DFT results

HgBe2S2Te [P3m1]; r2SCAN; formation energy: -0.56 eV/atom
SnGeSe3 [No. 148]; PBEsol; formation energy: -0.20 eV/atom
CaYCu4 [F-43m]; r2SCAN; formation energy: -0.10 eV/atom
Pb9Te2Se [No. 12]; r2SCAN; formation energy: -0.11 eV/atom
CdCuSi [F-43m]; r2SCAN; formation energy: 0.26 eV/atom
InSb3STe5 [No. 6]; r²SCAN+D3(BJ)-ATM+SOC (remark: doubtful: it includes the strain energy of another functional's geometry); formation energy: -0.22 eV/atom
KCl3 [No. 166]; HSE06; formation energy: -1.02 eV/atom
ordered AlTeCl0.5Br0.5 [No. 8]; r²SCAN+D3(BJ); formation energy: -1.02 eV/atom
MgSc2Ir [No. 225]; optB88-vdW; formation energy: -0.56 eV/atom
Rb2SnAs2 [No. 72]; HSE06; formation energy: -0.48 eV/atom
zircon-type LuVO4 [I41/amd]; LDA; formation energy: -3.34 eV/atom
SnPbSi2Te6 [P312]; r²SCAN+rVV10; formation energy: -0.21 eV/atom
ZnCd4S2Se3 [R3m]; PET-MAD-S 1.6 (machine-learned potential); formation energy: -0.78 eV/atom
Ge3N4 [No. 220]; r²SCAN+D3(BJ); formation energy: -0.16 eV/atom; vs observed: Ge3N4 (phase not stated): formation enthalpy = -65.3 kJ/mol (298 K)
CaZnSn [No. 12]; r2SCAN; formation energy: -0.51 eV/atom
TiZrTa2N4 [Pmm2]; HSE06 (remark: doubtful: it includes the strain energy of another functional's geometry); formation energy: -1.46 eV/atom
CaNiPt2Al2 [Cmmm]; GAM; formation energy: -0.54 eV/atom
Pb3Hf2TiO9 [No. 156]; MS0 (remark: doubtful: it includes the strain energy of another functional's geometry); formation energy: -2.59 eV/atom
ordered MgAl0.5In1.5O4 [No. 166]; MACE-MPA-0 (machine-learned potential); formation energy: -2.25 eV/atom
BaCu2P2 [I4/mmm]; AM05 (remark: doubtful: it includes the strain energy of another functional's geometry); formation energy: -0.56 eV/atom
Y2C [P-3m1]; HSE06 (remark: doubtful: it includes the strain energy of another functional's geometry); formation energy: -0.39 eV/atom
PdPt3Al8 [No. 221]; r2SCAN; formation energy: -0.90 eV/atom
V10CuAg [No. 12]; r2SCAN; formation energy: 0.11 eV/atom
ordered Hg0.4Zn0.6S0.8Se0.2 [No. 160]; r2SCAN; formation energy: -0.63 eV/atom
Y2AuCuGe2 [No. 156]; AM05; formation energy: -0.80 eV/atom
MgHgSi2As4 [I-4]; PBEsol; formation energy: -0.14 eV/atom
SrSn3Se4 [Pm-3m]; MS0; formation energy: -0.80 eV/atom
LiTeF6 [No. 225]; LDA; formation energy: -2.30 eV/atom
Zr2AuCd [No. 99]; WC; formation energy: -0.34 eV/atom
ZnNiP [P4/nmm]; optB86b-vdW; formation energy: -0.32 eV/atom
rock salt BeS; PET-OMat-S (machine-learned potential); formation energy: -0.53 eV/atom; vs observed: BeS (F-43m): formation enthalpy = -55.8 kcal/mol (298 K)
ZrRhNiZn [No. 216]; r²SCAN+rVV10; formation energy: -0.56 eV/atom